First-principles data

When Sr2HfSnO6 (P4/mmm) is calculated with DFT-PBEsol, the calculated band-gap energy is 2.70 eV.
We ran DFT-r2SCAN on Lu6Bi2O (Fm-3m) and found that its heat of formation is -0.84 eV atom⁻¹.
We ran PET-OMAD-S (machine-learned potential) on Ca$_{3}$LaSe$_{4}$ (Cmmm, orthorhombic) and found that its heat of formation is -1.97 eV atom⁻¹.
We ran DFT-PBEsol on Mg$_{2}$CdPbSeTe$_{3}$ (Pm, monoclinic) and found that its hole effective mass m$_{h}$* harmonically averaged over directions is 0.773 m0.